Computed values

Q: What does PET-OMat-S (machine-learned potential) give for RbH2OF (Pnma)?
A: The average volume per atom is 15 Å3/atom.

Task: estimate the GGA-PBEsol result for the (10-10) surface of MgCd3Zn2S6 (P31m) (6.0 Å film).
Answer: γ_surf 0.4 J/m2

Task: estimate the optB86b-vdW result for RuCuAl4 (P4/mmm).
Answer: density of states N(E) averaged over approximately E_F ± 0.4 eV 0.482 states/eV per atom

Q: What does PBEsol+DMFT give for v(O)[0] (next to 3 Mg and 3 Ni) in Mg2NiO3 (P-3m1) (54-atom cell)?
A: The largest persistent d-electron local moment in the paramagnet is 1.891 Bohr magnetons and the largest unscreened (instantaneous) d-shell local moment is 1.918 Bohr magnetons.

Q: What does BLYP give for Lu(Ir)[0] in pyrochlore Lu2Ir2O7 (44-atom cell)?
A: The density of states N(E) averaged over approximately E_F ± 0.4 eV is 0.441 states/eV per atom.

Task: estimate the HSE result for the KBH4(001) surface (P4_2/nmc) (13.0 Å film).
Answer: γ_surf 0.1 J/m2

Task: estimate the r²SCAN result for Va(Ta)[0] in Ta2WV3C6 (C2/m) (24-atom cell, from the pure elements).
Answer: E_form 4.1 eV

Q: What does HSE give for the NiTi martensite(100) surface (5.6 Å film) (remark: doubtful: it includes the strain energy of another functional's geometry)?
A: The γ_surf is 2.3 J/m2.